DFT results

When hafnium diboride (0001) [P6/mmm]/calcium (100) [Fm-3m], coincidence cell 3 is calculated with r2SCAN+rVV10, the work of interfacial separation is 3.47 J/m^2, the shortest interatomic distance across the interface is 2.54 Å and the contact potential difference is 3.29 eV.

When Sm2O2Se (01-11) [P-3m1] contacted by Pt2B (0001) [P63/mmc] is calculated with r2SCAN+rVV10 with HSE06 band edges (remark: this method failed a lab check: a barrier's change between two metals on one substrate; 4f levels left out), the ΦBn is 1.68 eV and the ΦBp is 1.29 eV.

We ran r2SCAN+rVV10 on diiron boride (101) [I4/mcm]/lanthanum oxyselenide (01-11) [P-3m1] and found that its shortest interatomic distance across the interface is 1.91 Å and its interface dipole is 1.12 eV.

We ran DFT-r2SCAN on tetragonal Ca3Hg2(310) (space group #127) and found that its surface energy per unit area is 0.7 J/m^2.

When the aluminum antimonide (111)B [F-43m]/tungsten disulfide (0001) [P63/mmc] heterojunction is calculated with r2SCAN+rVV10 with HSE06 band edges, the VBO (AlSb relative to WS2) is 1.07 eV and the CBO (AlSb relative to WS2) is 1.12 eV.

We ran r2SCAN+rVV10 with HSE06 band edges on the tungsten diselenide (0001) [P63/mmc]/ScAl3N4 (010) [Cm] [wurtzite (11-20)] heterojunction and found that its VBO (WSe2 relative to ScAl3N4) is 0.999 eV and its CBO (WSe2 relative to ScAl3N4) is -2.63 eV.

When the ceria (111) [Fm-3m]/zirconium disulfide (0001) [P-3m1] heterojunction is calculated with r2SCAN+rVV10 with HSE06 band edges, the VBO (CeO2 relative to ZrS2) is -0.271 eV and the CBO (CeO2 relative to ZrS2) is 1.54 eV.

We ran DFT-r2SCAN on tetragonal Fe5Ni6Ge (space group #123) and found that its magnetic moment per atom is 1.5 μB/atom.